Simulation summary

When Ta_Mo^{×} in Ta2Mo2C3 [#2] (relative to the pure elements, supercell of 28 atoms) is calculated with MACE-MPA-0 (machine-learned potential), the formation energy is -1.01 eV.

We ran SevenNet-0 (machine-learned potential) on V_S^{×} (next to 3 Cu and 1 In) in copper indium disulfide [#160] (relative to the pure elements, supercell of 28 atoms) and found that its formation energy is 0.96 eV.

When a neutral B interstitial in Zr6C5 [C2/m] (33-atom cell, C-rich) is calculated with PBEsol, the formation energy is -0.02 eV.

When V_P^{×} (site 1 of 3) in ordered In0.5Al0.5BP2 [#25] (relative to the pure elements, supercell of 32 atoms) is calculated with PET-OMat-S (machine-learned potential), the formation energy is 2.09 eV.

We ran LDA on a neutral Ga vacancy (site 1 of 3) in In2Ga3Al2Sb7 [Imm2] (28-atom cell, from the pure elements) (remark: doubtful) and found that its formation energy is 2.03 eV.

We ran HSE06 on V_W^{×} in WPt3 [#59] (32-atom supercell, W-rich conditions) (remark: doubtful: it includes the strain energy of another functional's geometry) and found that its formation energy is 2.12 eV.

When P_As^{×} (site 4 of 5) in ordered In0.125Al0.875P0.125As0.875 [#8] (relative to the pure elements, supercell of 32 atoms) is calculated with r2SCAN+rVV10, the formation energy is -0.16 eV.

When V_Ag^{×} (site 2 of 2) in Sc5Ag4In [#123] (relative to the pure elements, supercell of 40 atoms) is calculated with r2SCAN, the formation energy is 1.46 eV.

We ran HSE06 on P_In^{×} in InGa2P3 [#3] (relative to the pure elements, supercell of 24 atoms) (remark: doubtful: it includes the strain energy of another functional's geometry) and found that its formation energy is 2.83 eV.

We ran LDA on V_S^{×} (site 4 of 4) in ordered Cd0.8Zn0.2S0.8Te0.2 [#8] (relative to the pure elements, supercell of 30 atoms) (remark: doubtful: it includes the strain energy of another functional's geometry) and found that its formation energy is 3.53 eV.

We ran HSE06 on Ni_Ti^{×} in Ti2NiZn5 [#139] (relative to the pure elements, supercell of 32 atoms) (remark: doubtful: it includes the strain energy of another functional's geometry) and found that its formation energy is -0.79 eV.

When Hf_In^{×} in HfFeRhIn [#216] (relative to the pure elements, supercell of 32 atoms) is calculated with PET-OMat-S (machine-learned potential), the formation energy is -1.00 eV.

When V_Ga^{×} in ordered Sc0.4Ga0.2Al0.4N [#44] (relative to the pure elements, supercell of 50 atoms) is calculated with PET-OMat-S (machine-learned potential), the formation energy is 6.89 eV.

We ran HSE06 on H_i^{×} in BaYZn2Ge2 [#194] (relative to the pure elements, supercell of 36 atoms) (remark: doubtful: it includes the strain energy of another functional's geometry) and found that its formation energy is -0.77 eV.

We ran r2SCAN+SOC on V_Pt^{×} (next to 5 Pd and 7 Pt) in Pt4Pd3 [#71] (35-atom supercell, Pd-rich conditions) (remark: doubtful: it includes the strain energy of another functional's geometry) and found that its formation energy is 1.01 eV.

We ran HSE06 on a neutral Br vacancy (site 1 of 2) in Cs2IrClBr5 [I4mm] (36-atom cell, from the pure elements) (remark: doubtful: it includes the strain energy of another functional's geometry) and found that its formation energy is 1.16 eV.